WCuSi₂ (C2/m) by r2SCAN meta-GGA => D_calc 9.65 g/cm³, E_compound − E_competing phases 187 meV/atom, cohesive energy (E_coh) 5.35 eV/atom, DOS at the Fermi level 0.40 per eV per atom
GaSnTaO₆ (P1̄) by r2SCAN+rVV10 => D_calc 7.84 g/cm³, E_compound − E_competing phases 23 meV/atom, cohesive energy (E_coh) 6.01 eV/atom